DFT results

At the LDA on r2SCAN+rVV10 geometries level, an unsupported (110) nanosheet comprising 8 cationic layers of m-HfO₂ (P21/c) (HCl coverage of 3 per 38 Å² on each side) (remark: not checked against measurements; sensitive to the arrangement of H) shows a magnitude of the vacuum-level step across the film of 0.01 eV.